Calculated properties

With r2SCAN+rVV10, we obtain for ScAlNb2Te6 (scandium aluminum niobium telluride) (P3m1) an energy of formation of -0.73 eV/atom.
With r2SCAN meta-GGA, we obtain for AlRu2Mn2Zr7O2 (Imm2) an energy of formation of -1.13 eV/atom.
With r2SCAN meta-GGA, we obtain for LiMnTe2 (lithium manganese telluride) (Pbcn) an energy of formation of -0.69 eV/atom.
With r2SCAN+rVV10, we obtain for Cu2NiGeAs3 (P-1) (non-spin-polarized) an energy of formation of -0.06 eV/atom.
With r2SCAN meta-GGA, we obtain for LaNbO (lanthanum niobium oxide) (P21/m) an energy of formation of -1.98 eV/atom.
Calculations on ScVCoB6 (scandium vanadium cobalt boride) (P2/m) with r2SCAN meta-GGA yield an energy of formation of -0.64 eV/atom.
With r2SCAN meta-GGA, we obtain for Sr7Ti2Ta4O21 (P1) (no spin) an energy of formation of -3.34 eV/atom.
With r2SCAN meta-GGA, we obtain for SnGeC (Cmmm) an energy of formation of 0.07 eV/atom.